Computed values

zinc-blende ZnS (external pressure of 6 GPa) was studied in PET-OMAD-S (machine-learned potential), where its direction-averaged lattice contribution to the thermal conductivity at 300 K equals 43.75 W m⁻¹ K⁻¹ and its orientation-averaged phonon thermal conductivity at 300 K for isotopically pure material equals 51.55 W m⁻¹ K⁻¹. In experiments on ZnS (sphalerite, F-43m) at ambient pressure, the thermal conductivity is 26.6 W/(m K) (single crystal, 273 K).